1. AlBCu2Se4 (#82), uniaxially strained by +3% along [001]: DFT (PBEsol) calculated minimum direct energy gap 1.332 eV
2. dehydroxylated pyrophyllite (Al2O11Si4) (#2), +1.5% strain along the [010] axis, no transverse cell relaxation: mBJ calculated minimum direct energy gap 6.789 eV